Simulation summary

* triclinic FeAuBr3Cl (No. 1): HSE calculated smallest direct gap 2.09 eV, calculated E_g (with SOC) 1.94 eV
* BaMg2Sn2O7 (I4/mmm): r²SCAN elastic stiffness C11 296 GPa, elastic stiffness C12 98.7 GPa, elastic stiffness C13 89.4 GPa, elastic stiffness C33 251 GPa, elastic stiffness C44 95.8 GPa, elastic stiffness C66 108 GPa